Calculated properties

Co2LiGe (Fm-3m)
functional: PBEsol+SOC
remark: doubtful: the average over energy may be far from the value at the Fermi level itself, and can even change the other way
electronic DOS in a window of about ±0.4 eV centered on the Fermi energy: 0.859 states/eV per atom

Mo3Rh (Pm-3n)
functional: optB88-vdW
electronic DOS in a window of about ±0.4 eV centered on the Fermi energy: 1.177 states/eV per atom

MgIr2Sn2 (Pmmn)
functional: DFT-LDA
electronic DOS in a window of about ±0.4 eV centered on the Fermi energy: 0.414 states/eV per atom

Sc4FeCo (I422)
functional: HISS
electronic DOS in a window of about ±0.4 eV centered on the Fermi energy: 0.658 states/eV per atom

FeRuN4 (P2/m), 1/1 superlattice
functional: r2SCAN meta-GGA
electronic DOS in a window of about ±0.4 eV centered on the Fermi energy: 0.544 states/eV per atom

Y2Co3RuSi2Ge2 (Pmm2), 1 + 1 superlattice
functional: AM05
electronic DOS in a window of about ±0.4 eV centered on the Fermi energy: 0.637 states/eV per atom
spin polarization ratio near the Fermi energy: 2.96 %

AsTe (Fm-3m)
functional: DFT-LDA
electronic DOS in a window of about ±0.4 eV centered on the Fermi energy: 0.519 states/eV per atom

Nb5V5Pd2 (Pmma), 2/2 superlattice
functional: r2SCAN meta-GGA
electronic DOS in a window of about ±0.4 eV centered on the Fermi energy: 1.018 states/eV per atom

LaRhBC (P4/nmm)
functional: TM
electronic DOS in a window of about ±0.4 eV centered on the Fermi energy: 0.636 states/eV per atom

HfTiFe8Zn2 (P-4m2), 2 + 2 superlattice
functional: DFT (PBEsol)
remark: doubtful
electronic DOS in a window of about ±0.4 eV centered on the Fermi energy: 0.817 states/eV per atom
spin polarization ratio near the Fermi energy: -2.17 %
maximum site-projected spin moment: 1.599 Bohr magnetons

NaTmS2 (R-3m)
functional: PBEsol+SOC
electronic DOS in a window of about ±0.4 eV centered on the Fermi energy: 1.561 states/eV per atom
maximum site-projected spin moment: 1.488 Bohr magnetons
maximum magnitude of the site-projected orbital moment: 2.565 Bohr magnetons

rocksalt zirconium(IV) carbide
functional: MS2
electronic DOS in a window of about ±0.4 eV centered on the Fermi energy: 0.151 states/eV per atom